cubic Nb3W in Pm-3n
functional: r²SCAN
density of electronic states g(E) within roughly 0.2 eV on either side of the Fermi level: 1.189 states/eV per atom

Hf2ZnCd in P4/mmm, on the lattice of Hf2ZnIn
functional: PBEsol
density of electronic states g(E) within roughly 0.2 eV on either side of the Fermi level: 0.930 states/eV per atom
average Fermi velocity: 3.898 10⁵ m/s
orientationally averaged unscreened plasma frequency: 5.321 eV
ħω_p,ab: 5.916 eV
bare c-axis plasma frequency ω_p,c: 3.867 eV
direction-averaged resistivity scaling figure of merit (ρ_0λ): 8.918 10⁻¹⁶ Ω m²

stannite copper manganese tin selenide, (001) plane strained biaxially by +2%, remaining dimensions unchanged
functional: PBEsol
density of electronic states g(E) within roughly 0.2 eV on either side of the Fermi level: 0.212 states/eV per atom
near-E_F spin polarization: 8.57 %
maximum local spin moment: 4.103 μB
strain-induced change in total energy: 7.447 meV/atom
average in-plane normal stress (+ tensile, − compressive): 2.497 GPa

orthorhombic Ba2AuCu in Amm2, keeping the Ca2AuCu lattice
functional: r²SCAN
density of electronic states g(E) within roughly 0.2 eV on either side of the Fermi level: 0.810 states/eV per atom
average Fermi velocity: 4.131 10⁵ m/s
orientationally averaged unscreened plasma frequency: 4.408 eV
direction-averaged resistivity scaling figure of merit (ρ_0λ): 12.60 10⁻¹⁶ Ω m²